Mg2SiO4 (magnesium orthosilicate) in P-3m1, +2.4% uniaxial strain along [1-100], other dimensions held by DFT (r2SCAN) → wavenumber of the lowest-lying optical phonon at the Brillouin zone centre (negative if imaginary) 156.2 cm⁻¹, average high-frequency dielectric constant 2.703, long-wavelength refractive index n_∞ averaged over polarisation directions 1.644; vs measured: unstrained Mg2SiO4 (olivine): refractive index 1.651 (at 589 nm, mean index)
AgCuAl4 in P4/mmm, on the lattice of AgCuGa4 by MACE-MPA-0 (machine-learned potential) → wavenumber of the lowest-lying optical phonon at the Brillouin zone centre (negative if imaginary) 104.4 cm⁻¹
Cd6 Se7 Zn1 in R3m by PET-OMat-S (machine-learned potential) → wavenumber of the lowest-lying optical phonon at the Brillouin zone centre (negative if imaginary) 19.55 cm⁻¹, lattice thermal conductivity (κ_xx + κ_yy + κ_zz)/3 at 300 K 4.685 W/m-K, in-plane (⊥ c) lattice thermal conductivity at 300 K 4.452 W/m-K, κ_L,c(300 K) 5.152 W/m-K, direction-averaged lattice contribution to the thermal conductivity at 300 K with every element isotopically pure 4.763 W/m-K
TiSe3 in Cmcm, on the lattice of TiS3 by rVV10 → wavenumber of the lowest-lying optical phonon at the Brillouin zone centre (negative if imaginary) 58.06 cm⁻¹
Rb4HgSb2 in R-3m by DFT (PBEsol) → wavenumber of the lowest-lying optical phonon at the Brillouin zone centre (negative if imaginary) 21.73 cm⁻¹
ordered HgS0.2Se0.8 in I4/mmm by hybrid DFT (HSE06) → wavenumber of the lowest-lying optical phonon at the Brillouin zone centre (negative if imaginary) 21.96 cm⁻¹
Ga1 Mn3 in Fm-3m by DFT (PBEsol) → wavenumber of the lowest-lying optical phonon at the Brillouin zone centre (negative if imaginary) 133.3 cm⁻¹
ordered Ta0.5Nb0.5W3 in P4/mmm by DFT (PBEsol) → wavenumber of the lowest-lying optical phonon at the Brillouin zone centre (negative if imaginary) 130.3 cm⁻¹
Ni8 Re1 in I4/mmm by DFT (r2SCAN) → wavenumber of the lowest-lying optical phonon at the Brillouin zone centre (negative if imaginary) 151.6 cm⁻¹
K1 S1 Sc1 Se1 in P3m1 by DFT (r2SCAN) → wavenumber of the lowest-lying optical phonon at the Brillouin zone centre (negative if imaginary) 81.71 cm⁻¹
Rh1 Sb1 Se1 in P213 by DFT (r2SCAN) → wavenumber of the lowest-lying optical phonon at the Brillouin zone centre (negative if imaginary) 103.9 cm⁻¹, lattice thermal conductivity (κ_xx + κ_yy + κ_zz)/3 at 300 K 16.02 W/m-K, direction-averaged lattice contribution to the thermal conductivity at 300 K with every element isotopically pure 16.82 W/m-K
Al1 B2 N3 in Imm2 by DFT (PBEsol) → wavenumber of the lowest-lying optical phonon at the Brillouin zone centre (negative if imaginary) 349.4 cm⁻¹, lattice thermal conductivity (κ_xx + κ_yy + κ_zz)/3 at 300 K 154.8 W/m-K, direction-averaged lattice contribution to the thermal conductivity at 300 K with every element isotopically pure 164.3 W/m-K
Au1 W1 in Cmme, on the lattice of NbAu by hybrid DFT (HSE06) → wavenumber of the lowest-lying optical phonon at the Brillouin zone centre (negative if imaginary) -81.39 cm⁻¹
Al2 Ca1 Ni3 in P6/mmm by PET-OMat-S (machine-learned potential) → wavenumber of the lowest-lying optical phonon at the Brillouin zone centre (negative if imaginary) 40.57 cm⁻¹
cubic Pt3Al, -1.6% biaxial strain in the (110) plane by HISS+SOC → wavenumber of the lowest-lying optical phonon at the Brillouin zone centre (negative if imaginary) 111.1 cm⁻¹
β-gallium(III) oxide in C2/m, +1% uniaxial strain along [010] by DFT (PBEsol) → wavenumber of the lowest-lying optical phonon at the Brillouin zone centre (negative if imaginary) 105.5 cm⁻¹, lattice thermal conductivity (κ_xx + κ_yy + κ_zz)/3 at 300 K 15.26 W/m-K, direction-averaged lattice contribution to the thermal conductivity at 300 K with every element isotopically pure 15.40 W/m-K; vs measured: unstrained Ga2O3 (β, C2/m): thermal conductivity 21 W/(m K)